DFT results

With r²SCAN+rVV10, we obtain for lead tungstate (101) with a gold(001) overlayer a spacing of 2.56 Å.
With r²SCAN+rVV10, we obtain for Hf-terminated strontium hafnate (101) with a rhodium(001) overlayer a spacing of 2.03 Å.
Calculations on Co(0001) on Mg2SiO4(100) (olivine structure) with r²SCAN+rVV10 yield a spacing of 2.30 Å.
Calculations on Sr-terminated strontium hafnate (101) with a sodium(110) overlayer with r²SCAN+rVV10 yield a spacing of 2.72 Å.
With r²SCAN+rVV10, we obtain for Pt(111) on TaN(11−20) (ε-TaN structure) a spacing of 1.98 Å.
Calculations on cadmium fluoride (111) with a nickel monoaluminide (110) overlayer with r²SCAN+rVV10 yield a spacing of 1.73 Å.
With r²SCAN+rVV10, we obtain for niobium pentoxide (100) with an iron(110) overlayer a spacing of 1.59 Å.
Calculations on yttrium disilicate (110) with a lead(111) overlayer with r²SCAN+rVV10 yield a spacing of 2.73 Å.
With r²SCAN+rVV10, we obtain for Ta-terminated ditantalum nitride (0001) with a rhodium(111) overlayer a spacing of 2.19 Å.
With r²SCAN+rVV10, we obtain for thorium dioxide (110) with a titanium nitride (001) overlayer a spacing of 2.37 Å.
Calculations on tantalum disilicide (0001) with a rhodium(111) overlayer with r²SCAN+rVV10 yield a spacing of 1.98 Å.
Calculations on calcium stannate (001) with a nickel(111) overlayer with r²SCAN+rVV10 yield a spacing of 1.19 Å.
With r²SCAN+rVV10, we obtain for CuPd(110) on AlF3(10−10) (rhombohedral trifluoride structure) a spacing of 2.51 Å.
Calculations on magnesium titanate (0001) with a rhenium(0001) overlayer with r²SCAN+rVV10 yield a spacing of 2.30 Å.
With r²SCAN+rVV10, we obtain for cadmium fluoride (111) with a tin(100) overlayer a spacing of 2.50 Å.
Calculations on calcium oxide (001) with a calcium(111) overlayer with r²SCAN+rVV10 yield a spacing of 2.76 Å.
Calculations on zirconium silicate (101) with a gold(001) overlayer with r²SCAN+rVV10 yield a spacing of 2.47 Å.
With r²SCAN+rVV10, we obtain for yttrium orthoaluminate (100) with a zinc(0001) overlayer a spacing of 2.40 Å.
Calculations on N-terminated ε-TaN-structured tantalum nitride (11−21) with a scandium trialuminide (111) overlayer with r²SCAN+rVV10 yield a spacing of 0.78 Å.
With r²SCAN+rVV10, we obtain for sodium chloride (110) with a bismuth(0001) overlayer a spacing of 2.96 Å.
With r²SCAN+rVV10, we obtain for bixbyite-structured indium oxide (110) with a copper(111) overlayer a spacing of 1.87 Å.
Calculations on α-cristobalite-structured silica(101) with a Pt3Sn(111) overlayer with r²SCAN+rVV10 yield a spacing of 2.69 Å.
Calculations on Cr(110) on InTaO4(−111) (wolframite structure) with r²SCAN+rVV10 yield a spacing of 1.21 Å.
Calculations on lead tungstate (001) with an osmium(0001) overlayer with r²SCAN+rVV10 yield a spacing of 2.14 Å.
Calculations on TiO2-terminated barium titanate (001) with a bismuth(0001) overlayer with r²SCAN+rVV10 yield a spacing of 2.62 Å.
Calculations on Cu(001) on NaTaO3(010) (orthorhombic perovskite structure) with r²SCAN+rVV10 yield a spacing of 2.17 Å.
Calculations on potassium chloride (110) with a nickel(111) overlayer with r²SCAN+rVV10 yield a spacing of 2.52 Å.
With r²SCAN+rVV10, we obtain for yttrium phosphate (100) with an antimony(0001) overlayer a spacing of 2.56 Å.
Calculations on lead tungstate (101) with a titanium nitride (001) overlayer with r²SCAN+rVV10 yield a spacing of 2.16 Å.
With r²SCAN+rVV10, we obtain for Ti-terminated titanium tin carbide (0001) with an iridium(111) overlayer a spacing of 2.19 Å.
With r²SCAN+rVV10, we obtain for Cu(111) on BaO(001) (rock salt structure) a spacing of 2.56 Å.
Calculations on TiO2-terminated strontium titanate (001) with a silver(111) overlayer with r²SCAN+rVV10 yield a spacing of 2.49 Å.